First-principles data

Formula & Theory & Remark & Volumetric mass density [g/cc] \\
\hline
amorphous Zr50Ti39La11 oxide & r2SCAN+rVV10 & a learned potential made the glass & 5.00 \\
non-crystalline Ge₁₆Sb₁₀As₆S₆₈ & r2SCAN+rVV10 & a learned potential made the glass & 2.98 \\